Computed values

Within r²SCAN+U+rVV10 fit to orders, Monte Carlo, Mg₃NiO₄ (Pm-3m) (transition: Néel) is found to have an antiferromagnetic ordering temperature T_N by total-energy mapping of 354 K. Within r²SCAN+U fit to orders, Monte Carlo, MgFeCl₄ (Fdd2) (transition: Néel) is found to have an antiferromagnetic ordering temperature T_N by total-energy mapping of 18 K. Experiment gives BaNi2(PO4)2 (R-3) a Néel temperature of 24 K. BaNi₂(PO₄)₂ (R-3) (transition: Néel) was studied in r²SCAN+U fit to orders, Monte Carlo, where its antiferromagnetic ordering temperature T_N by total-energy mapping equals 11 K. In the lab, LiFeO2 (β (Q_II), tetragonal) shows a Néel temperature of 42 K. Within r²SCAN+U fit to orders, Monte Carlo, LiFeO2 (I-42d) (transition: Néel) is found to have an antiferromagnetic ordering temperature T_N by total-energy mapping of 691 K. Measurements on NaMnSb (P4/nmm) find a Néel temperature of 380 K (PbFCl type). NaMnSb (P4/nmm) (transition: Néel) was studied in r²SCAN+rVV10 fit to orders, Monte Carlo, where its antiferromagnetic ordering temperature T_N by total-energy mapping equals 398 K. BaMn₂N₂ (I4/mmm) (transition: Néel) was studied in r²SCAN fit to orders, Monte Carlo, where its antiferromagnetic ordering temperature T_N by total-energy mapping equals 1097 K. CsCo₂F₇ (P4/mmm) was studied in r²SCAN+U fit to orders, Monte Carlo, where its antiferromagnetic ordering temperature T_N by total-energy mapping equals 392 K. CsFeO₂ (I-42d) (transition: Néel) was studied in r²SCAN+rVV10 fit to orders, Monte Carlo, where its antiferromagnetic ordering temperature T_N by total-energy mapping equals 1207 K. SrNi₂F₆ (I-42m) (transition: Néel) was studied in r²SCAN+U fit to orders, Monte Carlo, where its antiferromagnetic ordering temperature T_N by total-energy mapping equals 168 K. Rb₂MnBr₄ (I4/mmm) was studied in r²SCAN+U+rVV10 fit to orders, Monte Carlo, where its antiferromagnetic ordering temperature T_N by total-energy mapping equals 42 K. NiFeOF₃ (Pmn2₁) (transition: Néel) was studied in r²SCAN+U fit to orders, Monte Carlo, where its antiferromagnetic ordering temperature T_N by total-energy mapping equals 186 K. MnSiF6 (R-3) (transition: Néel) was studied in r²SCAN+U fit to orders, Monte Carlo, where its antiferromagnetic ordering temperature T_N by total-energy mapping equals 1 K. LiMnSbO₄ (P4/nmm) (transition: Néel) was studied in r²SCAN+U fit to orders, Monte Carlo, where its antiferromagnetic ordering temperature T_N by total-energy mapping equals 89 K. TlFeO₂ (Ima2) (transition: Néel) was studied in r²SCAN+U fit to orders, Monte Carlo, where its antiferromagnetic ordering temperature T_N by total-energy mapping equals 752 K. Mg₄Ni₃O₈ (I4/mmm) (transition: Néel) was studied in r²SCAN+U fit to orders, Monte Carlo, where its antiferromagnetic ordering temperature T_N by total-energy mapping equals 319 K. Within r²SCAN+U fit to orders, Monte Carlo, CsFe₃O₄ (I-42d) (transition: Néel) is found to have an antiferromagnetic ordering temperature T_N by total-energy mapping of 407 K. Within r²SCAN+U+rVV10 fit to orders, Monte Carlo, Tl₂NiMnCl₆ (P4/mmm) is found to have an antiferromagnetic ordering temperature T_N by total-energy mapping of 249 K. When BaFe2O4 (orthorhombic, Cmc21) is measured, the Néel temperature is 880 K. BaFe2O4 (Ama2) was studied in r²SCAN+U fit to orders, Monte Carlo, where its antiferromagnetic ordering temperature T_N by total-energy mapping equals 816 K. Experimentally, CoF3 (R-3c) has a Néel temperature of 460 K (Mössbauer spectroscopy). Within r²SCAN+U fit to orders, Monte Carlo, CoF₃ (Cmmm) (transition: Néel) is found to have an antiferromagnetic ordering temperature T_N by total-energy mapping of 621 K. Measurements on NaFeO2 (β, orthorhombic, Pna21) find a Néel temperature of 723 K. NaFeO₂ (C2) (transition: Néel) was studied in r²SCAN+U fit to orders, Monte Carlo, where its antiferromagnetic ordering temperature T_N by total-energy mapping equals 740 K. Rb₂NiMnCl₆ (P4/mmm) was studied in r²SCAN+U+rVV10 fit to orders, Monte Carlo, where its antiferromagnetic ordering temperature T_N by total-energy mapping equals 232 K. CoAsO4 (Cmcm) (transition: Néel) was studied in r²SCAN+U fit to orders, Monte Carlo, where its antiferromagnetic ordering temperature T_N by total-energy mapping equals 95 K. NaNiRuO4 (P-1) (transition: Néel) was studied in r²SCAN+U fit to orders, Monte Carlo, where its antiferromagnetic ordering temperature T_N by total-energy mapping equals 108 K. RbRuBrF₅ (P2₁/m) (transition: Néel) was studied in r²SCAN+rVV10 fit to orders, Monte Carlo, where its antiferromagnetic ordering temperature T_N by total-energy mapping equals 38 K. Within r²SCAN fit to orders, Monte Carlo, VSiO3 (R-3) (transition: Néel) is found to have an antiferromagnetic ordering temperature T_N by total-energy mapping of 769 K. Experiment gives BaCo2(PO4)2 (trigonal BaMg2(AsO4)2 type, R-3) a Néel temperature of 7 K (polycrystal, collinear antiferromagnetic structure, k = [1/2,0,kz], coexisting with helical one). Within r²SCAN+U fit to orders, Monte Carlo, BaCo2(PO4)2 (P-3) is found to have an antiferromagnetic ordering temperature T_N by total-energy mapping of 2 K. As measured, LaFeO3 (Pnma) has a Néel temperature of 738 K (perovskite, Fe sublattice ordering, slightly canted). orthorhombic LaFeO₃ (Pnma) (transition: Néel) was studied in r²SCAN+U fit to orders, Monte Carlo, where its antiferromagnetic ordering temperature T_N by total-energy mapping equals 613 K. Within r²SCAN+U fit to orders, Monte Carlo, Rb2MnPdF6 (P4/mmm) is found to have an antiferromagnetic ordering temperature T_N by total-energy mapping of 492 K. CrNbF6 (I4/mmm) was studied in r²SCAN+U fit to orders, Monte Carlo, where its antiferromagnetic ordering temperature T_N by total-energy mapping equals 76 K. Within r²SCAN+U fit to orders, Monte Carlo, Rb₂Fe₄O₇ (P-31m) is found to have an antiferromagnetic ordering temperature T_N by total-energy mapping of 714 K. RbFe₂Te₃ (Cmcm) (transition: Néel) was studied in r²SCAN+rVV10 fit to orders, Monte Carlo, where its antiferromagnetic ordering temperature T_N by total-energy mapping equals 323 K. Within r²SCAN+U fit to orders, Monte Carlo, Tl₂MnPdF₆ (P4/mmm) is found to have an antiferromagnetic ordering temperature T_N by total-energy mapping of 575 K.